Simulation summary

When MoO(C$_{6}$H$_{6}$)* → MoO* + C$_{6}$H$_{6}$* on Mo(321) is calculated with optB88-vdW//rev-vdW-DF2 (remark: the same calculation in rev-vdW-DF2 missed its lab check; no saddle was found on the path), the forward barrier on the proposed reaction coordinate, measured from the adsorbed reactant is 0.33 eV.

We ran rev-vdW-DF2 on the reaction RuO2* → RuO* + O* on Al-terminated RuAl(100) precovered with 20.5 O per nm² (surface cell area 1.07 nm²) (remark: this method missed its lab check on clean surfaces' barriers; the surface itself rearranges; the layer rearranges into a higher form than its reference, and a lower one may exist; an adsorbed state may be short-lived; the layer has a lower arrangement that the search missed; may include a further rebuilding of the surface; no saddle, and the path may rise further) and found that its forward barrier on the proposed reaction coordinate, measured from the adsorbed reactant is 2.23 eV and its height of the proposed path's energy maximum above the individually adsorbed products is 5.98 eV.

When O loss from MoO$_{2}$I* to give MoOI* and O* on the Si-terminated (10$\bar{1}$1) facet of hexagonal-phase MoSi$_{2}$ is calculated with RPBE//rev-vdW-DF2 (remark: no saddle, as the path falls straight to the products), the forward barrier on the proposed reaction coordinate, measured from the adsorbed reactant is 0.97 eV.

When *SiHF$_{3}$ → *SiF$_{3}$ + *H over Rh(111) is calculated with optB88-vdW//rev-vdW-DF2 (remark: the same calculation in rev-vdW-DF2 missed its lab check; it probably has a faster way to split; no saddle was found on the path), the forward barrier on the proposed reaction coordinate, measured from the adsorbed reactant is 0.04 eV and the maximum energy along the proposed reaction path, relative to the gas-phase reactant is -0.27 eV.

We ran RPBE//rev-vdW-DF2 on the reaction Ru(cyclo[CCHCHCHCHCH])* → Ru* + cyclo[CCHCHCHCHCH]* on Ru(10-15) (remark: no saddle, and the path may rise further) and found that its forward barrier on the proposed reaction coordinate, measured from the adsorbed reactant is 0.33 eV.

When the reaction AlH3(N(CH3)3)* → AlH2(N(CH3)3)* + H* on Ir(111) precovered with 11.6 Al per nm² (surface cell area 1.03 nm²) is calculated with RPBE//rev-vdW-DF2 (remark: the surface itself rearranges; an adsorbed state may be short-lived; the search may have missed a lower arrangement of the layer; no saddle, as the path falls straight to the products; the top lies below the separated reactants or products), the forward barrier on the proposed reaction coordinate, measured from the adsorbed reactant is -0.03 eV.

When the reaction Al(C2H5)2(Cp)* → Al(C2H5)2* + (Cp)* on Al-terminated γ-TiAl(110) is calculated with RPBE//rev-vdW-DF2 (remark: no saddle was found on the path; a reactant or product has no intact minimum; further bonds break past the saddle; the reactant is unbound in this method, so this means little), the forward barrier on the proposed reaction coordinate, measured from the adsorbed reactant is 0.19 eV.

When Al(C$_{2}$H$_{5}$)Cl* → AlCl* + C$_{2}$H$_{5}$* on Al-terminated Al$_{3}$Ta(110) is calculated with r²SCAN+rVV10//rev-vdW-DF2 (remark: the same calculation in rev-vdW-DF2 missed its lab check; no saddle, and the path may rise further; the top lies below the separated reactants or products), the forward barrier on the proposed reaction coordinate, measured from the adsorbed reactant is 0.61 eV.

We ran rev-vdW-DF2 on dissociation of adsorbed cyclo[C(CH$_{2}$CH$_{3}$)CH$_{2}$CH$_{2}$CH$_{2}$CH$_{2}$] into cyclo[C(CH$_{2}$CH$_{3}$)CH$_{2}$CH$_{2}$CH$_{2}$CH]* and H* on Al/Co-terminated CoAl(110) (remark: this method missed its lab check; no saddle, as the path falls straight to the products) and found that its forward barrier on the proposed reaction coordinate, measured from the adsorbed reactant is 0.01 eV.

We ran r²SCAN+rVV10//rev-vdW-DF2 on the decomposition of adsorbed Mo(NH$_{3}$)(CO)$_{2}$ to adsorbed Mo(NH$_{3}$)(CO) and CO over the Mo/N-terminated (001) surface of β-Mo$_{2}$N (remark: the same calculation in rev-vdW-DF2 missed its lab check; the surface itself rearranges; no saddle, as the path falls straight to the products) and found that its forward barrier on the proposed reaction coordinate, measured from the adsorbed reactant is 0.98 eV.

We ran rev-vdW-DF2 on Ti(NH$_{2}$)F$_{4}$(ad) → Ti(HF)(NH)F$_{3}$(ad) on TiN(100) (N/Ti-terminated) (remark: this method missed its lab check; no saddle, and the path may rise further) and found that its forward barrier on the proposed reaction coordinate, measured from the adsorbed reactant is 1.66 eV.

When AlClI$_{3}$(ads) → AlI$_{3}$(ads) + Cl(ads) on NiAl(110) with mixed Al/Ni termination is calculated with r²SCAN+rVV10//rev-vdW-DF2 (remark: the same calculation in rev-vdW-DF2 missed its lab check; an adsorbate has partly split; no saddle was found on the path), the forward barrier on the proposed reaction coordinate, measured from the adsorbed reactant is 0.69 eV.

We ran r²SCAN+rVV10//rev-vdW-DF2 on the reaction Co(PF3)2* → Co(PF3)* + PF3* on Co/Si-terminated CoSi(100) (remark: the same calculation in rev-vdW-DF2 missed its lab check; a bond is so stretched that an adsorbate may be little more than its pieces; the energy of spin polarization is rev-vdW-DF2's; no saddle, as the path falls straight to the products; the slab's lower magnetic state isn't used) and found that its forward barrier on the proposed reaction coordinate, measured from the adsorbed reactant is 0.15 eV.

When the reaction W(CO)4* → W(CO)3* + CO* on Si-terminated tetragonal WSi2(112) is calculated with RPBE//rev-vdW-DF2 (remark: no saddle, as the path falls straight to the products), the forward barrier on the proposed reaction coordinate, measured from the adsorbed reactant is 0.05 eV.